At the r²SCAN level, interstitial O at the Al3Sc(111)/N-terminated WC-type TaN(0001) interface (most stable interstitial configuration, interfacial area of 0.87 nm² per solute, 1:4 surface-cell matching, rotated 0°, strains of -1.6% and -1.6% applied to TaN) (remark: not checked against measurements; an idealized interface, with no sites tried inside the TaN) shows an interstitial segregation energy with respect to bulk Al3Sc (negative if segregation is exothermic) of -1.18 eV. At the r²SCAN level, vacant O site in amorphous InGaZnO4 (270 K/ps quench) (O-Ga1Zn2 sites, averaged) (remark: a learned potential made the glass; not checked against measurements) shows an energy offset from the mean O site, q = +2 of 0.01 eV. According to r2SCAN ΔSCF, a platinum-for-zirconium substitution in monoclinic ZrO2 (charge -2, atom: O with 1 Pt at 2.05 Å and 3 Zr at 2.15 to 2.23 Å, 2.1 Å from the defect) (remark: such values missed their lab check) has a ΔEB(O 1s) relative to the same site in the perfect lattice of 0.08 eV, a ΔEB(O 1s) relative to the perfect-crystal O site average of 0.30 eV, an initial-state term of ΔEB(O 1s) (defective minus perfect crystal, same site) of 0.21 eV and a final-state term of the O 1s CLS (referenced to the equivalent site in the defect-free bulk) of -0.13 eV. According to scalar-relativistic LDA, the isolated neutral F–As diatomic system (head-on impact, CM-frame energies, lowest electronic state obtained) (remark: not checked against measurements) has a minimum interatomic separation R_min in a collision at 1000 eV of 0.4184 angstrom and a minimum interatomic separation R_min in a collision at 3000 eV of 0.2732 angstrom.